Calculated properties

O-site F dopant in a-InGaZnO$_{4}$, O site, first coordination shell in the undefected structure: 2 Ga (1.83, 1.85 Å) + 1 Zn (1.96 Å) by HISS (remark: a learned potential made the glass; not checked against measurements; one site in one model; includes a lasting rearrangement of the glass) => Fermi level, counted upwards from the conduction band minimum, at which the ion takes two electrons and parts into a neutral O vacancy and a distant ion (charge +1) -0.05 eV
hydroxylated α-Al$_{2}$O$_{3}$(0001) with 15.3 bridging OH/nm², reaction O-H* + (O)2HfCl2* → (O)3HfCl* + HCl (later ligand exchange; following O-H* + HfCl4 → O-HfCl3* + HCl and then O-H* + O-HfCl3* → (O)2HfCl2* + HCl; the grafted Hf is bonded to two O and one OH of the surface), in-plane supercell area 1.37 nm² by HSE06-D3(BJ)//r2SCAN+rVV10 (remark: not checked against measurements) => ΔE$_{r}$ at the best site identified, products at infinite separation 1.55 eV
amorphous gallium-zinc oxide (1:1 Ga:Zn), O atom (bonded to 2 Ga and 1 Zn; 2.93 Å from the defect) at interstitial H (charge -1; as a hydroxyl; nearest metals Zn at 2.4 Å, Ga at 2.5 Å, Ga at 2.6 Å, Zn at 2.6 Å and Ga at 2.9 Å) by r2SCAN (remark: such values missed their lab check; a learned potential made the glass; metals trap two of the electrons) => ¹⁷O quadrupolar coupling constant C_Q 4.85 MHz, asymmetry parameter η of the electric field gradient tensor 0.65
α-cristobalite SiO2(101) with 2.4 OSiMe3 and 2.4 OH per nm², band of the O-H stretch of weakly hydrogen-bonded OH bonded to Si (one mode per cell) at the reacting site after the step O-H* + HfCl4 → O-HfCl3* + HCl, 1.6 nm² cell by r2SCAN+rVV10 (remark: such values missed their lab check in r2SCAN+rVV10; one of several forms of this termination; the product may have lower forms; rough for a hydrogen-bonded group) => anharmonic wavenumber estimated from a Morse potential 3615 cm^-1